{"compound": "α-cristobalite SiO2(101) with single silanols (one OH per surface Si) at 4.9 per nm²", "system": "reaction O-Ni(dmap)* + H2O → O-Ni(OH)* + Hdmap (co-reactant's ligand exchange; following O-H* + Ni(dmap)2 → O-Ni(dmap)* + Hdmap; the grafted Ni is bonded to one O of the surface; dmap = 1-dimethylamino-2-propoxo), 1.63 nm² cell", "method": "transition-state theory on HSE06-D3(BJ)//r²SCAN+rVV10", "remark": "r2SCAN+rVV10 missed its lab check on barriers; a higher saddle may lie on the way; the products lie above the transition state; the reference surface isn't in its lowest form; the reference surface relaxed to a lower form", "log10 of the reaction rate per free site in s⁻¹ from the gas at 1 Torr and 100 °C": 4.9, "log10 of the reaction rate per free site in s⁻¹ from the gas at 1 Torr and 200 °C": 4.2, "log10 of the reaction rate per free site in s⁻¹ from the gas at 1 Torr and 300 °C": 3.8, "log10 of the reaction rate per free site in s⁻¹ from the gas at 1 Torr and 400 °C": 3.5, "log10 of the rate coefficient in s⁻¹ for crossing the barrier out of the adsorbed state at 100 °C": 6.4, "log10 of the rate coefficient in s⁻¹ for crossing the barrier out of the adsorbed state at 200 °C": 7.7}